{"formula": "Sn2SeS3", "sg": "R-3m", "xc": "PW91", "remark": "doubtful: it includes the strain energy of another functional's geometry", "energy relative to the composition-weighted average of SnS2 and SnSe2 in their Fd-3m forms [meV/atom]": 2.022}